Simulation summary

formula; space group; case; method; remark; result
hydroxylated MgO(111) whose bridging OH density is 13.1 nm⁻²; -; reaction O-H* + MgCp2 → O-Mg(C5H5)* + CpH (first ligand exchange), 0.91 nm² cell; rev-vdW-DF2//r2SCAN+rVV10; not checked against measurements; "precursor-state adsorption energy before reaction (negative = bound) -1.44 eV; energy change on going from the separated reactants to the separated products -0.84 eV; product-complex energy relative to the separated reactants (products adsorbed, not yet desorbed) -1.16 eV; energy needed to release the adsorbed product into the gas phase 0.32 eV"
otherwise clean Ge(001)-2×1 in which one Sb atom replaces the first atom's dimer partner; -; reaction Cl* + H* → HCl(g) (recombinative desorption) at neighbouring atoms of two dimers in one row (Ge-Cl and Ge-H), 2.56 nm² cell; HSE06-D3(BJ)//r2SCAN+rVV10; not checked against measurements; reaction energy with products at infinite separation 2.01 eV
gas-phase dissociative ionization e⁻ + Y(OMe)3 → Y(OMe)2 + OCH3⁺ (rearranged) + 2 e⁻; -; -; r2SCAN-D4//ωB97X-D3(BJ); not checked against measurements; thermodynamic threshold energy at 0 K 11.93 eV
InGaZnO4; P2/m, no. 10; cobalt on the gallium site, Ga and Zn ordered in rows, charge +1, spin 3/2, about Cs symmetry, nucleus: O with 1 Ga at 1.93 Å, 1 Co at 1.96 Å and 2 Zn at 2.03 Å, 1.96 Å from the atom with the most spin; r2SCAN on HSE06 geometries; the ground state is unsure; "electric quadrupole interaction constant eQV_zz/h of O-17 -3.09 MHz; spin-up minus spin-down electron count in the atom's Voronoi cell -0.058 electrons"
substitutional F at the O site in a-InGaZnO with In:Ga:Zn = 1:1:2; -; at an O site originally bonded to Ga at 1.80 Å, Ga at 1.88 Å, Zn at 1.96 Å; HSE; "a learned potential made the glass; not checked against measurements; one site in one model"; "reaction energy Er for occupying the vacant O site from ½F2 (charge state going from 0 to +1, electron chemical potential at the CBM, negative if downhill) -3.91 eV; reaction energy Er for occupying the vacant O site from ½F2 (charge state going from +2 to +1, electron chemical potential at the CBM, negative if downhill) -4.03 eV"
the aqueous cleavage of the Sc-O bond of ScF2(H2O)-OSc(OH)2(H2O) (a cluster model of Sc2O3) by F⁻; -; 3 further explicit waters, etchant at 1 mol/L, a path on which the metal first binds the new group; ωB97M-V/SMD//B3LYP-D4; "this method missed its lab check; the metal has fewer neighbors than in many solids, so may react far more easily than its film; the metal may hold too few waters; ωB97M-V's barriers on metals are below measured ones; forms with a further bridge, which can be much lower, were left out"; "activation free energy at 25 °C (largest rise from the reactants or any earlier minimum) 54.8 kJ/mol; log10 of the pseudo-first-order Eyring rate constant per bond in s⁻¹ at 25 °C and 1 mol/L etchant 3.2"
MoBr4 adsorbed on Si-terminated tetragonal MoSi2(112); -; -; detailed balance with unit sticking on r2SCAN+rVV10//rev-vdW-DF2; the same calculation in rev-vdW-DF2 missed its lab check on binding energies; "lg(k_des/s⁻¹) at T = 200 °C -13.3; lg(k_des/s⁻¹) at T = 300 °C -7.9; lg(k_des/s⁻¹) at T = 400 °C -4.1"
gaseous AlO2; -; name: aluminium dioxide; ωB97M-V//ωB97X-D3(BJ); not checked against measurements; "vertical IE 10.32 eV; electron affinity at the fixed neutral geometry 3.99 eV; EA_adiab 4.16 eV; vertical detachment energy (VDE) of the anion 4.32 eV"